Relaxed structures from a DFT study of interstitial O near the interface of Al2SiO5 on GaN(0001)

They can include metastable forms and reference structures, such as a clean host or a free molecule. Learned potentials proposed many of the starting structures, and made any amorphous part.

A periodic cell (Al60Ga150H8N150O153Si30, charge +2, net moment 2 μB), relaxed in HSE06:
551
Lattice="11.037 11.47 0 -11.92 11.47 0 0.5053 -0.5656 23.5528" pbc="T T T"
N -10.495 10.149 0.046
N 0.988 10.135 0.043
N -8.341 12.397 0.024
N 0.444 1.676 0.065
N 2.674 3.96 0.07
N -3.428 5.561 0.108
N -1.206 7.836 0.056
N -4.274 8.616 0.065
N 7.232 8.616 0.057
N -2.103 10.869 0.081
N 9.367 10.878 0.087
N 3.133 12.391 0.052
N 0.022 13.145 0.058
N 2.245 15.442 0.098
N -3.841 17.02 0.071
N -1.641 19.321 0.072
N 1.893 7.041 0.261
Ga -3.471 12.201 0.493
Ga 8.003 12.193 0.52
Ga -6.546 12.97 0.492
Ga 4.927 12.971 0.523
Ga -4.358 15.199 0.529
Ga 3.183 19.013 0.532
Ga -0.834 3.003 0.635
Ga -1.631 6.005 0.627
Ga -4.81 6.835 0.64
Ga 3.813 7.579 0.588
Ga -5.656 9.848 0.571
Ga 5.859 9.863 0.554
Ga -8.672 10.556 0.593
Ga 2.805 10.565 0.603
Ga -1.247 14.485 0.633
Ga 7.103 15.209 0.567
Ga -7.427 15.973 0.574
Ga 4.051 15.996 0.598
Ga 0.971 16.778 0.633
Ga -2.038 17.478 0.611
Ga -5.191 18.296 0.611
Ga -2.58 9.086 0.718
Ga -11.823 11.383 0.721
Ga -0.348 11.413 0.714
Ga -9.689 13.636 0.68
Ga 1.793 13.676 0.697
Ga 0.142 19.81 0.659
Ga -2.98 20.556 0.729
Ga 1.353 5.113 0.756
Ga 0.408 8.49 0.797
N -3.892 3.741 2.53
N -7.87 7.567 2.532
N -5.643 9.89 2.534
N 5.834 9.873 2.53
N -3.455 12.162 2.476
N 8.02 12.155 2.495
N -6.534 12.923 2.473
N 4.944 12.912 2.498
N -4.333 15.215 2.503
N -7.432 15.978 2.55
N -0.801 2.987 2.586
N -1.657 6.043 2.585
N -4.767 6.816 2.594
O 3.632 7.567 2.603
N -2.537 9.101 2.636
N -8.729 10.622 2.554
N 2.746 10.602 2.567
N -11.833 11.383 2.636
N -0.35 11.38 2.633
N -9.635 13.665 2.606
N 1.84 13.663 2.62
N -1.241 14.454 2.582
N 4.059 15.972 2.564
N 0.978 16.77 2.585
N -2.1 17.514 2.567
N -5.209 18.286 2.574
N 0.114 19.808 2.591
N -2.98 20.572 2.643
N 1.423 5.271 2.653
N 0.546 8.352 2.67
Ga 0.517 1.701 3.25
Ga 2.756 3.965 3.243
Ga -3.454 5.527 3.193
Ga 5.02 6.216 3.228
Ga -6.547 6.295 3.181
Ga -4.34 8.601 3.211
Ga 7.162 8.597 3.215
Ga -7.409 9.342 3.18
Ga 4.104 9.441 3.244
Ga -10.48 10.118 3.239
Ga -2.139 10.903 3.228
Ga 9.348 10.898 3.235
Ga -5.212 11.661 3.17
Ga 6.272 11.667 3.185
Ga -8.281 12.39 3.197
Ga 3.192 12.413 3.211
Ga -3.016 13.941 3.169
Ga 8.456 13.938 3.183
Ga -6.086 14.689 3.161
Ga 5.379 14.705 3.177
Ga 2.299 15.475 3.202
Ga -0.781 16.24 3.213
Ga -3.864 16.99 3.179
Ga 1.438 18.537 3.235
Ga -1.646 19.289 3.234
Ga -0.378 4.752 3.26
Ga 1.804 7.037 3.281
Ga -1.256 7.812 3.282
Ga 0.993 10.154 3.292
Ga 0.073 13.183 3.253
N -2.56 2.463 5.133
N -3.437 5.526 5.145
N -6.538 6.293 5.136
N 4.943 6.291 5.14
N -7.41 9.353 5.141
N 6.271 11.649 5.138
N -5.202 11.656 5.129
N -3 13.936 5.123
N -6.09 14.706 5.115
N 5.385 14.7 5.129
N -3.877 16.997 5.132
N 0.534 1.699 5.191
N 2.745 3.984 5.177
N -0.345 4.759 5.184
N 1.873 7.064 5.184
N -1.219 7.828 5.205
N -4.325 8.598 5.16
N 7.152 8.594 5.158
N 4.067 9.348 5.157
N -10.493 10.125 5.183
N 0.986 10.128 5.214
N -2.116 10.892 5.17
N 9.36 10.891 5.174
N -8.291 12.404 5.151
N 3.183 12.397 5.161
N 0.091 13.167 5.194
N 2.296 15.459 5.156
N -0.78 16.231 5.156
N 1.425 18.535 5.179
N -1.655 19.301 5.176
Ga 0.093 -0.09 5.831
Ga 2.306 2.196 5.821
Ga -0.8 2.967 5.801
Ga -3.889 3.737 5.773
Ga 4.512 4.497 5.795
Ga 1.425 5.259 5.813
Ga -1.678 6.033 5.801
Ga -4.779 6.803 5.772
Ga 6.721 6.803 5.782
Ga -7.84 7.572 5.801
Ga 3.644 7.567 5.818
Ga 0.545 8.349 5.85
Ga -2.567 9.108 5.811
Ga 8.928 9.1 5.8
Ga -5.657 9.87 5.792
Ga 5.839 9.869 5.81
Ga -8.725 10.618 5.819
Ga -0.359 11.392 5.847
Ga -3.441 12.165 5.794
Ga 8.038 12.16 5.799
Ga -6.529 12.925 5.777
Ga 4.945 12.928 5.787
Ga 1.862 13.684 5.817
Ga -1.238 14.453 5.788
Ga -4.321 15.208 5.764
Ga 4.063 15.984 5.776
Ga 0.987 16.745 5.795
Ga -2.101 17.509 5.776
Ga 0.114 19.814 5.827
Ga 2.749 10.63 5.852
N -0.787 2.971 7.74
N -3.883 3.731 7.72
N 4.504 4.511 7.731
N 1.431 5.273 7.745
N -1.655 6.036 7.73
N -4.778 6.799 7.718
N 6.704 6.798 7.719
N -7.835 7.571 7.744
N 3.643 7.561 7.744
N 8.926 9.093 7.747
N -5.657 9.87 7.744
N 5.822 9.866 7.748
N -3.422 12.16 7.74
N 8.049 12.157 7.741
N -6.534 12.935 7.72
N 4.935 12.931 7.727
N -1.225 14.45 7.734
N -4.317 15.206 7.712
N 4.058 15.983 7.723
N 0.993 16.748 7.739
N -2.09 17.511 7.715
N 0.085 -0.095 7.791
N 2.303 2.201 7.779
N 0.566 8.355 7.787
N -2.551 9.097 7.755
N -8.73 10.62 7.779
N 2.748 10.612 7.799
N -0.355 11.376 7.801
N 1.861 13.674 7.781
N 0.125 19.832 7.776
Ga -3.439 5.532 8.313
Ga -5.201 11.665 8.341
Ga 6.27 11.669 8.348
Ga -3.864 17.003 8.309
Ga 0.521 1.694 8.396
Ga -2.55 2.472 8.376
Ga 2.748 3.999 8.391
Ga -0.336 4.753 8.36
Ga -6.539 6.283 8.4
Ga 4.948 6.281 8.405
Ga 1.886 7.053 8.396
Ga -1.212 7.821 8.368
Ga -4.33 8.579 8.362
Ga 7.155 8.581 8.37
Ga -7.415 9.334 8.435
Ga 4.07 9.324 8.44
Ga -2.131 10.87 8.43
Ga 9.345 10.868 8.421
Ga -8.275 12.394 8.405
Ga 3.197 12.396 8.419
Ga 0.079 13.172 8.397
Ga -2.983 13.947 8.374
Ga -6.089 14.716 8.361
Ga 5.374 14.719 8.364
Ga 2.309 15.479 8.391
Ga -0.768 16.233 8.355
Ga 1.446 18.532 8.386
Ga -1.644 19.297 8.362
Ga -10.487 10.142 8.467
Ga 0.986 10.139 8.481
N -3.413 5.542 10.233
N -3.84 17.018 10.23
N -2.533 2.487 10.33
N -0.321 4.743 10.3
N 1.894 7.043 10.319
N -1.172 7.802 10.298
N -4.336 8.564 10.297
N 7.141 8.567 10.303
N -5.197 11.692 10.264
N 6.262 11.695 10.264
N -2.966 13.963 10.332
N -6.092 14.736 10.301
N 5.367 14.733 10.307
N -0.749 16.229 10.302
N 1.455 18.531 10.316
N -1.607 19.287 10.296
N 0.509 1.69 10.355
N 2.736 4 10.352
N -6.544 6.26 10.355
N 4.945 6.259 10.352
N -7.416 9.312 10.395
N 4.071 9.285 10.385
N -2.161 10.854 10.404
N 9.304 10.857 10.395
N -8.266 12.396 10.365
N 3.195 12.383 10.382
N 0.063 13.165 10.355
N 2.299 15.478 10.355
N -10.493 10.182 10.474
N 0.977 10.164 10.486
Ga -1.655 6.03 10.847
Ga -2.083 17.515 10.848
Ga 2.295 2.198 10.879
Ga -3.886 3.787 10.851
Ga 1.418 5.288 10.947
Ga -4.765 6.775 10.887
Ga 6.725 6.774 10.889
Ga 0.579 8.314 10.937
Ga -5.631 9.881 10.891
Ga 5.843 9.884 10.904
Ga -6.498 12.936 10.923
Ga 4.96 12.937 10.941
Ga 1.846 13.68 10.882
Ga -4.312 15.268 10.858
Ga 0.994 16.778 10.949
Ga 0.146 19.804 10.939
Ga -0.781 2.994 10.973
Ga 4.501 4.504 11.012
Ga -2.568 9.012 10.996
Ga 8.912 9.018 10.997
Ga -0.428 11.41 11.048
Ga 11.042 11.402 11.03
Ga -3.468 12.182 10.952
Ga 7.991 12.182 10.957
Ga -1.215 14.483 10.975
Ga 4.056 15.978 11.044
Ga -7.841 7.525 11.106
Ga 3.635 7.506 11.112
Ga -8.665 10.617 11.121
Ga 2.815 10.586 11.107
H -2.445 8.638 12.477
H -2.897 20.113 12.479
O -5.473 10.305 12.609
O 6.023 10.378 12.603
O 2.273 2.044 12.746
O -3.919 3.821 12.695
O -1.706 5.646 12.683
O -4.646 6.4 12.671
O 0.966 8.156 12.74
O 1.791 13.58 12.738
O -4.315 15.3 12.709
O -2.113 17.151 12.692
O -5.063 17.867 12.671
O 0.562 19.732 12.738
O 1.133 5.427 12.836
O -3.545 12.538 12.82
O 7.904 12.562 12.819
O -6.416 13.28 12.786
O 5.009 13.293 12.797
O 0.756 16.958 12.846
O -0.39 0.36 12.874
O -0.367 3.126 12.876
O 4.179 4.146 12.865
O 3.547 7.002 12.878
O 3.305 10.41 12.867
O -8.197 10.673 12.905
O -0.811 11.852 12.901
O -0.804 14.648 12.875
O 3.716 15.639 12.917
O 3.141 18.57 12.888
Al -4.76 13.726 13.405
Al 6.666 13.728 13.418
Al 0.63 1.743 13.498
Al -0.381 4.797 13.485
Al -3.302 5.416 13.49
Al 0.182 13.269 13.511
Al -8.006 13.712 13.545
Al -0.759 16.325 13.477
Al -3.701 16.913 13.51
Al 3.418 13.712 13.598
Al 2.118 6.602 13.751
Al 1.738 18.134 13.789
Al -2.391 11.64 13.876
Al 9.072 11.661 13.855
O -3.308 10.073 13.991
O 8.16 10.099 13.99
Si -4.993 10.052 14.082
Si 6.476 10.094 14.084
Si 0.571 8.789 14.17
Si 0.149 20.328 14.18
Al -5.122 7.03 14.277
Al 6.372 7.065 14.263
Si 4.294 4.772 14.388
O 1.354 10.165 14.441
Si 2.878 10.784 14.355
Si -8.595 10.881 14.435
Si 3.84 16.229 14.45
O -1.394 20.38 14.45
O -0.962 8.83 14.48
O -10.093 10.22 14.509
O -3.347 7.02 14.601
O -5.508 8.636 14.637
O 5.951 8.667 14.588
O 2.993 12.352 14.607
O -3.776 18.524 14.593
O 5.515 5.663 14.818
Al -2.629 8.609 14.834
Al 8.868 8.643 14.819
O -8.369 12.465 14.777
O 5.127 17.056 14.843
O -2.727 4.475 14.86
O -3.139 15.997 14.91
O 2.869 5.341 15.02
O 0.747 19.029 15.049
O 0.843 1.618 15.144
O 1.178 7.501 15.053
O -4.663 13.841 15.078
O 6.66 13.886 15.089
O -7.68 14.717 15.057
O 3.638 14.717 15.132
O 2.525 16.994 15.105
O -5.384 11.158 15.154
O 6.077 11.196 15.163
O 0.352 13.242 15.186
O -0.693 16.76 15.242
O -0.322 5.23 15.261
O 9.251 12.257 15.425
O -2.14 12.184 15.462
O 3.583 10.299 15.815
O -7.881 10.324 15.854
Si -1.763 4.771 16.044
Si -2.096 16.271 16.034
Al 0.096 6.723 16.378
O -2.829 9.207 16.41
O 8.609 9.206 16.398
Al -0.316 18.291 16.408
Al -7.998 13.648 16.503
Al -6.221 11.007 16.649
Al 5.185 11.098 16.628
Al 0.645 12.326 16.553
Si -5.111 13.9 16.563
Si 6.242 13.909 16.586
Al 1.188 1.132 16.709
Al 2.522 4.687 16.768
O -6.416 12.901 16.823
O 4.868 13.004 16.838
Al 3.198 13.91 16.76
O 0.77 10.612 16.854
O -1.756 14.905 16.88
O 1.422 3.324 17.03
O -1.511 3.44 16.954
O -1.802 6.138 16.958
O -10.647 10.8 16.987
Al 8.998 12.66 17.017
Al -2.356 12.763 17.016
O 1.357 15.011 17.001
Al 2.348 16.558 16.977
O -2.147 17.635 16.962
O -5.374 15.337 17.178
O 1.527 6.074 17.254
Al 2.685 10.673 17.349
O -9.07 12.537 17.348
O 2.265 12.476 17.286
O 6.203 15.346 17.265
O -0.707 19.755 17.277
O -0.223 8.113 17.382
Al -8.785 10.708 17.41
O 1.022 17.699 17.418
O 4.073 6.84 17.545
O 7.319 13.042 17.547
O 3.895 3.777 17.561
O -4.023 13.137 17.56
O -4.784 6.803 17.747
Al -0.179 14.739 17.727
O 3.594 15.397 17.737
O 3.442 18.111 17.72
O 6.806 6.811 17.788
Si -3.292 9.684 17.822
Si 8.144 9.656 17.815
O -4.901 10.119 17.768
O 6.539 10.092 17.752
Al -0.036 3.232 17.889
Si 0.448 9.421 17.924
O -0.598 12.867 17.881
Si -0.016 21.001 17.932
O -0.278 1.401 17.953
Al 2.503 7.322 18.103
O 2.086 9.065 18.07
Al -3.065 6.752 18.225
O -9.436 9.108 18.17
O -7.212 10.796 18.208
O 4.234 10.813 18.195
O 8.917 11.15 18.209
O -2.499 11.163 18.216
Al -3.403 18.224 18.242
Si -6.166 6.913 18.546
Si 5.383 6.963 18.493
Al -6.486 15.523 18.496
Al 1.959 18.845 18.452
Al 5.13 15.566 18.609
O -3.004 8.445 18.823
O 8.517 8.457 18.837
Al -6.004 10.069 19.229
Al 5.467 10.102 19.219
O -0.166 10.175 19.182
Al -1.12 11.588 19.25
O -0.558 15.543 19.226
O -0.69 21.65 19.218
O -2.722 5.358 19.317
O -6.5 8.318 19.307
Al 10.277 11.582 19.273
O -3.022 16.799 19.276
O -0.263 4.093 19.37
O 5.066 8.326 19.386
Al -4.39 13.234 19.396
Al 7.034 13.185 19.385
O 5.32 5.577 19.464
O -2.756 14.034 19.528
O -2.423 2.581 19.552
O -5.765 14.308 19.603
O 4.943 17.066 19.567
O 2.07 6.935 19.703
O 5.711 14.278 19.667
Si -2.124 15.568 19.691
Si -1.861 4.13 19.794
O 6.645 11.517 19.934
O -4.813 11.564 19.963
O 1.621 18.459 20.055
O -0.845 0.897 20.912
O -1.221 12.357 20.89
Si 2.513 6.326 21.047
O -6.127 10.042 21.087
O 5.316 10.082 21.122
O 2.303 4.733 21.177
O 1.357 2.59 21.322
O 0.093 5.981 21.294
O -2.138 7.354 21.342
O 2.913 8.989 21.313
O -10.207 11.117 21.317
O 1.306 11.075 21.331
O -4.296 13.46 21.339
O 0.979 14.033 21.321
O -1.793 15.304 21.323
O 1.883 16.198 21.309
O -2.529 18.785 21.322
O -1.511 3.819 21.408
Al 5.692 5.868 21.414
O 4.064 6.647 21.424
O -5.15 7.497 21.371
O 6.365 7.484 21.378
Al 4.63 8.444 21.427
O 0.227 8.623 21.439
O -8.556 9.079 21.369
O -3.453 9.871 21.361
O 8.008 9.875 21.366
O 7.129 13.339 21.389
O -7.348 14.149 21.402
Al -2.126 2.114 21.548
Al 0.358 4.238 21.479
Al -5.829 5.871 21.518
Al -6.883 8.445 21.52
Si -4.731 10.824 21.482
Si 6.733 10.84 21.494
Al -2.493 13.621 21.502
O 4.135 14.024 21.45
Si -5.711 14.418 21.484
Si 5.751 14.372 21.541
O 6.212 15.915 21.52
O -5.228 15.953 21.484
O -0.138 17.511 21.485
Si 1.955 17.831 21.495
O 3.591 18.157 21.511
O -0.215 20.13 21.471
Al 0.026 15.705 21.564
Al -3.593 8.163 21.723
Al 7.937 8.157 21.706
Al 0.784 1 21.763
Al 2.995 3.223 21.77
Si -0.636 7.301 21.823
Si -9.969 9.609 21.822
Si 1.516 9.556 21.799
Al 0.395 12.455 21.755
Al 2.596 14.677 21.807
Si -1.041 18.796 21.87
H -2.952 4.998 22.643
H -1.598 10.229 22.616
H 9.874 10.238 22.623
H -7.89 11.819 22.559
H 3.597 11.838 22.586
H -3.359 16.469 22.605
N 1.989 6.834 22.668
N -4.751 11.143 23.258
N 6.72 11.129 23.284
N -2.051 1.925 23.447
N -2.466 13.402 23.41
N -5.629 14.171 23.407
N 5.849 14.162 23.448
N 1.863 18 23.375
N 0.196 4.192 23.495
N -6.019 5.72 23.54
N 5.486 5.706 23.542
N -6.863 8.748 23.496
N 4.618 8.741 23.502
N -0.227 15.646 23.516
